Simulation summary

We ran r²SCAN on CuNbSc (#129) and found that its mean interband ε2 from 800 to 2500 nm is 36.